Au2Pd3Mn (Cmmm)
functional: DFT (r2SCAN)
mean atomic volume: 15.8 A^3/atom

Ta2NbW (P4/mmm)
functional: DFT (r2SCAN)
compression modulus: 222 GPa

Fe2Pd5Au2 (C2/m)
functional: DFT (r2SCAN)
second-order elastic constant C44: 79.9 GPa
second-order elastic constant C55: 62.4 GPa
second-order elastic constant C66: 75.5 GPa
second-order elastic constant C15: -3.0 GPa
second-order elastic constant C25: -4.7 GPa
second-order elastic constant C35: -3.4 GPa

PtRuLa3 (P21/c)
functional: DFT (r2SCAN)
avg. Bader charge (La): 1.14 e
avg. Bader charge (Ru): -1.60 e
avg. Bader charge (Pt): -1.83 e

Sr2BaAs6 (Cmmm)
functional: r2SCAN+rVV10
Ba 5d partial density of states at the Fermi level per eV per Ba atom: 0.29
Sr 4d partial density of states at the Fermi level per eV per Sr atom: 0.14
As 4s partial density of states at the Fermi level per eV per As atom: 0.018
As 4p partial density of states at the Fermi level per eV per As atom: 0.31

HgHf2 (I4/mmm)
functional: DFT (r2SCAN)
DOS at the Fermi level (SOC included): 0.68 per eV per atom

Sn6V6Nb (P6/mmm)
functional: DFT (r2SCAN)
modulus of rigidity (G): 84.9 GPa
Young modulus: 204 GPa
Poisson ratio: 0.20
mass density: 7.84 g/cm³
bulk modulus: 112 GPa
universal anisotropy: 0.05

Y4SiAsTe2 (P2/m)
functional: r2SCAN+rVV10
interband imaginary permittivity ε″ at 3 eV: 8.1
interband imaginary permittivity ε″ at 5 eV: 10